DFT results

Within r²SCAN, the (0001) surface plane of AgZr2B3 in R3m is found to have a surface energy of 0.83 J/m2.
Within r2SCAN+rVV10, the (0001) surface plane of Sb2Se2S in P-3m1 is found to have a surface energy of 0.15 J/m2.